Hf2ZnC in No. 11, point defect Vac_{C}^{×}, 32-atom supercell | DFT-HSE06 | density of states within about 0.4 eV of the Fermi energy: 0.361 states/eV per atom